compound & system & functional & remark & vertical CTL (+1 → 0) referenced to the VBM of a-HfO$_{2}$ [eV] & Franck-Condon shift in the final state of the +1 → 0 charge transition [eV] & vertical CTL (0 → +1) referenced to the VBM of a-HfO$_{2}$ [eV] & Franck-Condon shift in the final state of the 0 → +1 charge transition [eV] & ΔQ (+1/0) [amu^½ Å] \\
\hline
near-interfacial V_O in an amorphous HfO$_{2}$/Al$_{2}$O$_{3}$ bilayer, both layers amorphous & 5.5 Å deep in the a-HfO$_{2}$ layer measured from interface 1, bonded to 3 Hf & HSE06 & one site in one model; a metastable level; not converged with the cell's size; this method missed its lab check; includes rebonding & 5.60 & 1.45 & 3.06 & 1.10 & 26.2 \\